DFT results

α-Ti₃C₂Si (+2.4% biaxial strain in the (0001) plane, other dimensions held) was studied in MACE-MPA-0 (machine-learned potential), where its E_strain equals 20.64 meV atom⁻¹ and its mean in-plane stress σ∥ (positive = tensile) equals 10.65 GPa.

Within rigid-ion Morse (force field), ordered Sn₀.₂₅Ge₀.₅Si₀.₂₅O₂ (#12) (+0.5% biaxial strain in the (001) plane) is found to have an E_strain of 0.735 meV atom⁻¹ and a mean in-plane stress σ∥ (positive = tensile) of 2.402 GPa.

Within PET-OMat-S+D3(BJ) (machine-learned potential), ordered W₀.₅Mo₀.₅S₂ (#187) (-2% biaxial strain in the (0001) plane) (remark: without LO-TO splitting) is found to have a highest phonon wavenumber at q = 0 (without LO–TO splitting) of 465 cm^-1.

Within GFN1-xTB (tight binding), InN (-2.4% biaxial strain in the (11-20) plane) is found to have a lowest ω_opt(Γ) (< 0 if imaginary) of 65.60 cm^-1.